With r2SCAN+rVV10, we obtain for the Zr4CuGa (101) surface (P4/mcc) (film thickness 4.1 Å) a N(E) within ~0.2 eV of EF of 1.142 states/eV per atom. With DFT (PBEsol), we obtain for the neutral Y vacancy (V_Y) (14-fold site) in Y3Au2Ag (P4/mmm) (relative to the pure elements, supercell of 24 atoms) a formation enthalpy of 2.45 eV. Calculations on substitutional Si on the P site (Si_P) in NaHgPO4 (Cmcm) (sublattice concentration 1/4) with DFT (r2SCAN) yield a length of lattice vector a of 5.883 Å, a length of lattice vector b of 9.404 Å, a lattice constant c of 6.483 Å, an avg. dopant–NN distance (4 neighbors) of 1.627 Å and a per-atom volume change ΔV/V0 of 0.824 %. With PBEsol+SOC, we obtain for Nd2Fe2O3Se2 (I4/mmm) a N(E) within ~0.2 eV of EF of 1.837 states/eV per atom, a highest spin magnetic moment among all atomic sites of 3.047 Bohr magnetons and a magnitude of the largest atomic orbital magnetic moment of 2.234 Bohr magnetons. With DFT (r2SCAN), we obtain for the neutral Co vacancy (V_Co) (next to 9 Co and 3 Ni) in Co4Ni3 (P63/m) (supercell of 28 atoms, under nickel-rich conditions) a formation enthalpy of 1.68 eV. Calculations on neutral interstitial Zn (Zn_i) in Ca3ZnAl3Sn2 (P31m) (27 atoms per supercell) with hybrid DFT (HSE06) yield a N(E) within ~0.4 eV of EF of 0.289 states/eV per atom. With MACE-MPA-0 (machine-learned potential), we obtain for Fe3Pt6MnNi2 (C2/m) (remark: not the ground state) a speed of sound (shear waves, polycrystal) of 2.342 km/s and an elastic Debye temperature θD of 323.9 K. Calculations on the (001) surface of PtCu5Zn6 (Immm) (17.2 Å film) with DFT (PBEsol) yield a work function Φ of 4.60 eV.